HfTiO4 (space group I41md), P = 15 GPa
functional: revTPSS
cell volume per atom: 10.9 A^3/atom